First-principles data

| Formula | Symmetry | Functional | Result |
|---|---|---|---|
| CrBr$_2$F$_2$ | Cmmm | r2SCAN+U+rVV10 | V$_{zz}$(Cr) 1.98 ×10²¹ V/m²; EFG asymmetry parameter η at the Cr site 0.64; unsigned quadrupole coupling constant (QCC) of Cr 7.17 MHz; frequency of the uppermost Cr NQR line 3.82 MHz; V$_{zz}$(Br) -45.4 ×10²¹ V/m²; EFG asymmetry parameter η at the Br site 0.89 |
| YPd4Au5 | C2/m | r2SCAN | V$_{zz}$(Y) 1.46 ×10²¹ V/m²; EFG asymmetry parameter η at the Y site 0.41 |